Task: estimate the DFT (PBEsol) result for Zr4InC2S in P-6m2.
Answer: electron-phonon resistivity at 300 K 22.3 μΩ-cm

Task: estimate the DFT (PBEsol) result for BaAuSi in P-6m2.
Answer: electron-phonon resistivity at 300 K 45.0 μΩ-cm

Task: estimate the DFT (r2SCAN) result for CaPd2Al in Pmmn.
Answer: electron-phonon resistivity at 300 K 10.1 μΩ-cm

Task: estimate the DFT (r2SCAN) result for ZrCu2Sn in P63/mmc.
Answer: electron-phonon resistivity at 300 K 26.2 μΩ-cm

Q: What does DFT (PBEsol) give for Pt3Cd in Pm-3m?
A: The electron-phonon resistivity at 300 K is 11.6 μΩ-cm.

Q: What does DFT (r2SCAN) give for AgAl in P42/mmc?
A: The electron-phonon resistivity at 300 K is 10.2 μΩ-cm.

Task: estimate the DFT (PBEsol) result for V5RhZn2 in P-4m2 (remark: doubtful).
Answer: electron-phonon resistivity at 300 K 110.7 μΩ-cm

Task: estimate the DFT (r2SCAN) result for HfZrB4 in Pmmm.
Answer: electron-phonon resistivity at 300 K 5.1 μΩ-cm

Q: What does DFT (r2SCAN) give for Hf3MoRu2 in P4/mmm?
A: The electron-phonon resistivity at 300 K is 13.7 μΩ-cm.

Q: What does DFT (r2SCAN) give for HfMoSi in P-62m (constrained to the TaMoSi lattice)?
A: The electron-phonon resistivity at 300 K is 76.8 μΩ-cm.

Q: What does DFT (r2SCAN) give for PdSn2 in Pnnm?
A: The electron-phonon resistivity at 300 K is 17.4 μΩ-cm.

Task: estimate the DFT (r2SCAN) result for HfTaAl4 in F-43m.
Answer: electron-phonon resistivity at 300 K 18.5 μΩ-cm

Task: estimate the DFT (r2SCAN) result for Ca2RuNiGe2 in P-4m2.
Answer: electron-phonon resistivity at 300 K 34.7 μΩ-cm

Task: estimate the DFT (r2SCAN) result for Ba2SrCaAg in P4/mmm.
Answer: electron-phonon resistivity at 300 K 44.4 μΩ-cm

Task: estimate the DFT (PBEsol) result for Ti2ZnN in P63/mmc.
Answer: electron-phonon resistivity at 300 K 31.8 μΩ-cm

Q: What does DFT (r2SCAN) give for Ta3Mo5 in Fmmm (constrained to the W3Mo5 lattice)?
A: The electron-phonon resistivity at 300 K is 4.7 μΩ-cm.

Q: What does DFT (PBEsol) give for Ba2TiTaO6 in P4/mmm?
A: The electron-phonon resistivity at 300 K is 16.0 μΩ-cm.

Q: What does DFT (r2SCAN) give for MgPtTe in F-43m?
A: The electron-phonon resistivity at 300 K is 44.4 μΩ-cm.

Task: estimate the DFT (r2SCAN) result for ZrNbMo in P3m1.
Answer: electron-phonon resistivity at 300 K 23.7 μΩ-cm

Q: What does DFT (PBEsol) give for LaCoAl5 in P4/mmm?
A: The electron-phonon resistivity at 300 K is 12.4 μΩ-cm.

Task: estimate the DFT (r2SCAN) result for Ni5SnSb in P4/mmm.
Answer: electron-phonon resistivity at 300 K 16.3 μΩ-cm

Task: estimate the DFT (r2SCAN) result for α-WP2 (sheared by +5.4% between the [100] and [010] axes).
Answer: electron-phonon resistivity at 300 K 52.7 μΩ-cm

Q: What does DFT (r2SCAN) give for CaYCuAg in F-43m (constrained to the CaYAuAg lattice)?
A: The electron-phonon resistivity at 300 K is 19.2 μΩ-cm.

Q: What does DFT (r2SCAN) give for YPtP in P-6m2?
A: The electron-phonon resistivity at 300 K is 27.5 μΩ-cm.